First-principles data

We ran LDA on Zn<sub>2</sub>BeS<sub>3</sub> (Imm2) and found that its hole eff. mass (directional harmonic avg.) is 0.442 m_e, its G<sub>Hill</sub> is 45.38 GPa, its polycrystalline Young's modulus (Hill) is 116.7 GPa, its isotropic Poisson ratio (VRH) is 0.286 and its isotropic aggregate V<sub>P</sub> is 6.252 km s⁻¹.
We ran PBEsol on IrLiTl<sub>2</sub>Cl<sub>6</sub> (I4/m) and found that its hole eff. mass (directional harmonic avg.) is 1.552 m_e, its G<sub>Hill</sub> is 7.77 GPa, its polycrystalline Young's modulus (Hill) is 21.45 GPa, its elastic constant C<sub>11</sub> is 51.43 GPa and its elastic constant C<sub>12</sub> is 20.54 GPa.
We ran mBJ on Au2ZnGeS4 (I-4) and found that its hole eff. mass (directional harmonic avg.) is 0.644 m_e.
We ran r2SCAN on Hg2SiSe2S2 (P1) and found that its hole eff. mass (directional harmonic avg.) is 0.898 m_e, its highest Γ-point phonon frequency of the simulation cell is 500.8 cm⁻¹ and its formation energy referenced to the I-4 phases of Hg<sub>2</sub>SiS<sub>4</sub> and Hg<sub>2</sub>SiSe<sub>4</sub> is 1.338 meV atom⁻¹.
When RhLaTe (F-43m) is calculated with PBEsol, the hole eff. mass (directional harmonic avg.) is 0.209 m_e, the G<sub>Hill</sub> is 37.28 GPa, the polycrystalline Young's modulus (Hill) is 99.37 GPa, the elastic constant C<sub>11</sub> is 177.7 GPa and the elastic constant C<sub>12</sub> is 59.61 GPa.
We ran PBEsol on LuBrI<sub>2</sub> (P2<sub>1</sub>/m) (remark: doubtful) and found that its hole eff. mass (directional harmonic avg.) is 0.520 m_e.
When AuBa<sub>2</sub>P (Fm-3m) is calculated with LDA, the hole eff. mass (directional harmonic avg.) is 0.193 m_e, the G<sub>Hill</sub> is 26.70 GPa, the polycrystalline Young's modulus (Hill) is 67.75 GPa, the elastic constant C<sub>11</sub> is 89.27 GPa and the elastic constant C<sub>12</sub> is 28.57 GPa.
We ran r2SCAN+D3(BJ) on ZnHgCdSe<sub>3</sub> (Cm) and found that its hole eff. mass (directional harmonic avg.) is 0.155 m_e.
We ran optB88-vdW on P<sub>2</sub>Se<sub>5</sub> (Fdd2) (remark: doubtful) and found that its hole eff. mass (directional harmonic avg.) is 2.110 m_e.
When HgCs<sub>2</sub>GeS<sub>4</sub> (C2) is calculated with LAK, the hole eff. mass (directional harmonic avg.) is 2.963 m_e.
When La<sub>4</sub>Sr<sub>3</sub>O<sub>9</sub> (R32) is calculated with PBEsol, the hole eff. mass (directional harmonic avg.) is 2.341 m_e, the G<sub>Hill</sub> is 31.98 GPa, the polycrystalline Young's modulus (Hill) is 86.68 GPa, the elastic constant C<sub>11</sub> is 154.7 GPa and the elastic constant C<sub>12</sub> is 91.27 GPa.
We ran AM05 on ordered Mg<sub>0.5</sub>Cd<sub>0.25</sub>Hg<sub>0.25</sub>Se (I-4) and found that its hole eff. mass (directional harmonic avg.) is 0.320 m_e, its G<sub>Hill</sub> is 13.96 GPa, its polycrystalline Young's modulus (Hill) is 38.33 GPa, its highest Γ-point phonon frequency of the simulation cell is 295.4 cm⁻¹, its formation energy referenced to the I-42d phases of MgHgSe<sub>2</sub> and MgCdSe<sub>2</sub> is -0.035 meV atom⁻¹ and its isotropic Poisson ratio (VRH) is 0.373.